Calculated properties

We ran GGA-PBEsol on orthorhombic FeRu₃Ga₁₂ (space group Amm2) and found that its wavenumber of the lowest-lying optical phonon at the Brillouin zone centre (negative if imaginary) is 64.66 cm^-1.
When cubic Ti₂Ru₆B (space group Fm3̄m) is calculated with GGA-PBEsol, the wavenumber of the lowest-lying optical phonon at the Brillouin zone centre (negative if imaginary) is 95.80 cm^-1, the electron-phonon coupling strength λ is 1.473 and the 300 K electron mean free path is 2.060 nm.
We ran r²SCAN on cubic MgScCu₂ (space group Fm3̄m) (+2% biaxial strain parallel to (111)) and found that its wavenumber of the lowest-lying optical phonon at the Brillouin zone centre (negative if imaginary) is 82.88 cm^-1.
When tetragonal PdPtAgAl (space group I4/mmm) (lattice fixed to that of PdPtAgGa) is calculated with HSE, the wavenumber of the lowest-lying optical phonon at the Brillouin zone centre (negative if imaginary) is 82.17 cm^-1.
When cubic Ba₂SrSO₆ (space group Fm3̄m) is calculated with optB88-vdW, the wavenumber of the lowest-lying optical phonon at the Brillouin zone centre (negative if imaginary) is 118.6 cm^-1.
We ran HSE on monoclinic RhPt₅ (space group C2/m) (ε_[100] = +2.4%, uniaxial) and found that its wavenumber of the lowest-lying optical phonon at the Brillouin zone centre (negative if imaginary) is 79.49 cm^-1.
We ran HSE on rhombohedral Sc₂Co₃Ga (space group R3̄m) (ε_[11̄00] = +0.5%, uniaxial) and found that its wavenumber of the lowest-lying optical phonon at the Brillouin zone centre (negative if imaginary) is 92.54 cm^-1.
When tetragonal Nb₂Ru (space group I4/mcm) is calculated with GGA-PBEsol, the wavenumber of the lowest-lying optical phonon at the Brillouin zone centre (negative if imaginary) is 77.20 cm^-1.
We ran SOGGA on cubic Ca₂PdAu (space group Fm3̄m) (-0.5% biaxial strain parallel to (110)) and found that its wavenumber of the lowest-lying optical phonon at the Brillouin zone centre (negative if imaginary) is 57.36 cm^-1.
We ran r²SCAN on rhombohedral Lu₂SiS (space group R3̄m) and found that its wavenumber of the lowest-lying optical phonon at the Brillouin zone centre (negative if imaginary) is 96.03 cm^-1.
When AuGaSn (space group F-43m) is calculated with GGA-PBEsol, the wavenumber of the lowest-lying optical phonon at the Brillouin zone centre (negative if imaginary) is 117.9 cm^-1, the electron-phonon coupling strength λ is 0.612 and the 300 K electron mean free path is 8.303 nm.
We ran PET-OMat-S (machine-learned potential) on Rb2NaLiS2 (space group P-4m2) (on the lattice of K2NaLiS2) and found that its wavenumber of the lowest-lying optical phonon at the Brillouin zone centre (negative if imaginary) is 69.10 cm^-1.
When orthorhombic B₂NP (space group Pmn2₁) is calculated with PET-MAD-S 1.6+D3(BJ) (machine-learned potential), the wavenumber of the lowest-lying optical phonon at the Brillouin zone centre (negative if imaginary) is 260.3 cm^-1.
When Cs5CuSb2 (space group R-3m) is calculated with r²SCAN, the wavenumber of the lowest-lying optical phonon at the Brillouin zone centre (negative if imaginary) is 29.83 cm^-1.
When orthorhombic Ag₂SiTe₃ (space group Imm2) is calculated with PET-OMat-S (machine-learned potential) (remark: metallic, and in good metals electrons carry most of the heat; the lattice part leaves out scattering by electrons, so may be too high), the wavenumber of the lowest-lying optical phonon at the Brillouin zone centre (negative if imaginary) is 28.54 cm^-1, the directionally averaged lattice thermal conductivity κ_L at 300 K is 0.949 W/mK and the mean phonon thermal conductivity κ_ph at 300 K, excluding phonon-isotope scattering is 0.954 W/mK.
When monoclinic Zr₄Te₃Se (space group C2) is calculated with r²SCAN, the wavenumber of the lowest-lying optical phonon at the Brillouin zone centre (negative if imaginary) is 93.67 cm^-1.
We ran vdW-DF3-opt2 on tetragonal In₂Al₃P₅ (space group I4̄m2) and found that its wavenumber of the lowest-lying optical phonon at the Brillouin zone centre (negative if imaginary) is 54.75 cm^-1.
We ran r²SCAN on orthorhombic B₄PAsSb₂ (space group Amm2) (-1.5% biaxial strain parallel to (010)) and found that its wavenumber of the lowest-lying optical phonon at the Brillouin zone centre (negative if imaginary) is 101.7 cm^-1, its directionally averaged lattice thermal conductivity κ_L at 300 K is 182.1 W/mK and its mean phonon thermal conductivity κ_ph at 300 K, excluding phonon-isotope scattering is 220.5 W/mK.
We ran r²SCAN on delta-Pd₂Al₃ (-1% biaxial strain parallel to (112̄0)) and found that its wavenumber of the lowest-lying optical phonon at the Brillouin zone centre (negative if imaginary) is 148.9 cm^-1.
When alpha-PbO2-type germanium oxide is calculated with PET-OMAD-S (machine-learned potential), the wavenumber of the lowest-lying optical phonon at the Brillouin zone centre (negative if imaginary) is 189.0 cm^-1.
We ran PET-MAD-S 1.6+D3(BJ) (machine-learned potential) on AtF3 (space group Cmcm) (remark: doubtful: it relaxed to a cell whose proportions differ from the given one's by over 8%) and found that its wavenumber of the lowest-lying optical phonon at the Brillouin zone centre (negative if imaginary) is -89.69 cm^-1.
We ran r²SCAN on rhombohedral CsTlI₂ (space group R3m) and found that its wavenumber of the lowest-lying optical phonon at the Brillouin zone centre (negative if imaginary) is 32.46 cm^-1, its direction-averaged optical dielectric constant is 3.559, its orientationally averaged refractive index in the long-wavelength limit is 1.887 and its birefringence (n_e − n_o) is -0.032.
When monoclinic Sr₂GeS₄ (space group P2₁/m) is calculated with GGA-PBEsol, the wavenumber of the lowest-lying optical phonon at the Brillouin zone centre (negative if imaginary) is -50.86 cm^-1, the direction-averaged optical dielectric constant is 5.254 and the orientationally averaged refractive index in the long-wavelength limit is 2.292.
When PtNO2F6 (space group Cmmm) (at 1.5 GPa) is calculated with rVV10, the wavenumber of the lowest-lying optical phonon at the Brillouin zone centre (negative if imaginary) is -34.12 cm^-1.